DFT results

optB88-vdW predicts that the Ta_Ca defect (4-fold site) in Ca₅Pd₂ (space group P-1, #2) (1 in every 20 substituted) (remark: doubtful: it includes the strain energy of another functional's geometry) has a ΔE_sub of 2.4 eV.

DFT (LDA) gives the (110) surface of Cd2OS (space group I-42d) (3.9 Å film) a specific surface energy of 0.6 J/m2.

DFT (r2SCAN) gives the Sn_Ga defect in MnCoGa₂ (space group I4/mmm, #139) (1 in every 16 substituted) (remark: doubtful: it relaxed to a cell whose proportions differ from the given one's by over 8%) a DOS within ~0.4 eV of EF of 0.362 states/eV per atom, a total magnetization of the cell of 0.000 μ_B and a maximum atom-resolved spin moment of 3.577 μ_B.

DFT (r2SCAN) predicts that Sc₂PtPd(110) (space group Fm-3m, #225) (6.9-Å-thick slab) has an average nearest-neighbour interatomic distance of 2.760 Å, a height difference between the highest and lowest nuclei in the film of 4.672 Å and a minimum interatomic distance of 2.671 Å.